Simulation summary

With transition-state theory on ωB97M-V//r2SCAN+rVV10, we obtain for the reaction SiH3Me → SiCH5* + H* (SiH3Me = methylsilane) on dehydrated amorphous SiO$_{2}$ with 1.4 free OH groups per nm² and strained, exposed Si atoms (1.45 nm² slab cell, gas phase at 10 Pa) (remark: r2SCAN+rVV10 missed its lab check on sticking probabilities; one patch of a glass that a learned potential made; the slab has a lower form; with estimated vibrations) a log k (base 10, k in s⁻¹) for the surface reaction from the adsorbed state at 250 °C of 6.5.